First-principles data

baddeleyite-type hafnium(IV) oxide, defect pair of F replacing O and a vacant O site, charge -2, spin 1/2, on the O site with 4 Hf at a mean 2.20 Å and the O site with 3 Hf at a mean 2.08 Å, about C1 symmetry, nucleus: Hf with 6 O at 2.13 to 2.32 Å, 3.17 Å from the atom with the most spin; HSE06 (remark: hardly checked against measurements for such a metal; the orbital term is left out, and may be large; the isotropic part lacks core polarization); ¹⁷⁷Hf HFC principal value A_ii (lowest in magnitude): 78.7 MHz; principal component of A(¹⁷⁷Hf) with the second-largest magnitude: 81.8 MHz; ¹⁷⁷Hf A-tensor eigenvalue of largest magnitude: 103 MHz